Crystal, Space group, Theory, Remark, Density of electronic states g(E) within roughly 0.4 eV on either side of the Fermi level [states/eV per atom]
Mn5Si3-type Zr5Si3, "P63/mcm, no. 193", DFT (r2SCAN), -, 0.466
ZrWTa2C4, P-1, DFT-PBEsol, doubtful: it relaxed to a cell whose proportions differ from the given one's by over 8%, 0.354